{"compound": "Y5SnS4 (yttrium tin sulfide)", "space_group": "I4/m", "system": "(110)-oriented surface, 12.5-Å-thick slab", "method": "r²SCAN", "surface energy per unit area [J m⁻²]": 0.94}
{"compound": "VRh2Pt intermetallic", "space_group": "Ama2", "method": "r²SCAN", "V/N [Å³/atom]": 13.8}
{"compound": "GaNbO4 (gallium niobium oxide)", "space_group": "P2/c", "system": "(001)-oriented surface, 12.4-Å-thick slab", "method": "HISS+SOC", "calculated E_g^dir [eV]": 5.087}
{"compound": "Mg4YAg intermetallic", "space_group": "Pmma", "system": "(001)-oriented surface, 22.9-Å-thick slab", "method": "DFT-LDA", "density of states within about 0.2 eV of the Fermi energy [states/eV per atom]": 0.603}
{"compound": "Mg6AuGa intermetallic", "system": "(100) film, film thickness ca. 7 Å, Miller indices {110} in the underlying tetragonal lattice, Cd substitution at the outermost Mg positions", "method": "GGA-PBEsol", "electron work function [eV]": 4.24}
{"compound": "NbNiSn intermetallic", "space_group": "P63/mmc", "system": "neutral Ni vacancy, 36-atom cell, μ_i = μ_i(pure element)", "method": "r²SCAN", "defect formation energy [eV]": 0.64}
{"compound": "Hf2O (hafnium oxide)", "space_group": "Pnnm", "system": "N replacing O, 1 of 8 replaced", "method": "r²SCAN", "energy of substitution [eV]": 1.54}
{"compound": "orthorhombic KNbO3", "system": "Ga replacing Nb, 1 of 6 replaced", "method": "SevenNet-0 (machine-learned potential)", "energy of substitution [eV]": 6.73}
{"compound": "SrAg2GaSn intermetallic", "space_group": "Imm2", "system": "neutral Ga interstitial, supercell of 25 atoms", "method": "r²SCAN+SOC", "density of states within about 0.4 eV of the Fermi energy [states/eV per atom]": 0.331}
{"compound": "Zr3Pt2Ni intermetallic", "space_group": "P21/m", "method": "GGA-PBEsol", "V/N [Å³/atom]": 17.9}
{"compound": "TiSnSi2O8", "space_group": "Pmmm", "method": "r²SCAN", "hole eff. mass (directional harmonic avg.) [m₀]": 1.787}
{"compound": "Ge5Si3", "space_group": "Pm", "system": "Ga substituting for Si (site 2 of 3), 1 in 24", "method": "HSE", "remark": "doubtful: the cell isn't fully relaxed", "calculated largest E_g near the Fermi energy [eV]": 0.682, "calculated HOMO-LUMO energy gap ΔE_HL [eV]": 0.000}